Computed values

r²SCAN run on Fe2Ga5N7 [Imm2, No. 44] finished: bulk modulus = 190 GPa
r²SCAN+rVV10 run on GaH2O4Tl [Cm, No. 8] finished: shear modulus = 30 GPa, Young's modulus = 82 GPa